Formula  Method  Remark  Reaction energy E_rxn, non-interacting separate adsorbates [eV]
surface reaction RuH(PF2)(PF3)_ads → RuH(PF2)_ads + PF3_ads over Ru(0001)  optB88-vdW//rev-vdW-DF2  this method puts whole depositions too far uphill  -0.16